Computed values

GGA-PBEsol predicts that a Ca substitutional on Rb (CaRb) (site 2 of 2) in ordered Rb0.8K0.2H (R-3m, #166) (substituted fraction x = 1/12) has a substitution energy of 0.04 eV.
AM05 gives CaCu2O2 (I41/amd, #141) (remark: doubtful: it includes the strain energy of another functional's geometry) a formation energy of -1.39 eV/atom.
LDA predicts that a Hg substitutional on In (HgIn) (site 2 of 2) in ordered In0.75Al0.25As0.5Sb0.5 (Amm2, #38) (substituted fraction x = 1/12) (remark: doubtful: it includes the strain energy of another functional's geometry) has a substitution energy of 0.79 eV.
r²SCAN gives the Pd6Au5Ag (001) surface (P2/m, #10) (thickness t = 6.9 Å) a surface energy of 1.21 J m-2.
r²SCAN+D3(BJ) predicts that the YSc4AlN6 (100) surface (C2/m, #12) (thickness t = 14.2 Å) (remark: doubtful: the cell's symmetry or starting geometry may have kept it from a lower structure) has a surface energy of 3.24 J m-2.
HSE gives Al substituting for Ge in SrAgCuGe2 (I-4m2) (25% Al) an electronic density of states near the Fermi level (within about 0.4 eV) of 0.272 states/eV per atom.
HSE predicts that the NbGe (001) surface (P213, #198) (thickness t = 7.6 Å) has a work function φ of 4.08 eV.
GGA-PBEsol predicts that ordered Hf2.5Zr0.5CP (Amm2, #38) has a calculated band gap of 0.00 eV.
HSE gives a Pt substitutional on Ti (PtTi) in titanium trisulphide (TiS3) (P21/m, #11) (substituted fraction x = 1/8) (remark: doubtful: it includes the strain energy of another functional's geometry) a substitution energy of 4.49 eV.
HISS gives the Ag4Cu3 (001) surface (C2/m, #12) (thickness t = 7.5 Å) (remark: doubtful: it includes the strain energy of another functional's geometry) a surface energy of 0.95 J m-2.
MS-B86bl gives Sr2P (R-3m, #166) (remark: doubtful: it includes the strain energy of another functional's geometry) a formation energy of -0.91 eV/atom.
GGA-PBEsol gives a Zr substitutional on La (ZrLa) in NaLa2FeO6 (R-3, #148) (substituted fraction x = 1/6) a net μ_spin per cell of 8 Bohr magnetons and a maximum local spin moment of 2.086 Bohr magnetons.
vdW-DF-C09 gives a (110) slab of lead hexafluorozirconate (PbZrF6) (Cmme, #67) (thickness t = 9.3 Å) an ionisation energy of 8.48 eV.
r²SCAN predicts that the (010) surface of YbPd2Si (Pnma) (6.9 Å film) has a calculated band gap of 0.00 eV.
optPBE-vdW predicts that a neutral Ta vacancy defect (VTa) (site 1 of 2) in a sheet of Ta2W2MoS10 (supercell size: 30 atoms, reference: pure elements) (remark: doubtful: it includes the strain energy of another functional's geometry) has a ΔEf of 5.88 eV.
r²SCAN gives a Fe substitutional on Cu (FeCu) (site 3 of 4) in ordered Hf0.5Zr0.5Cu3 (Pmm2, #25) (substituted fraction x = 1/24) a substitution energy of 1.08 eV.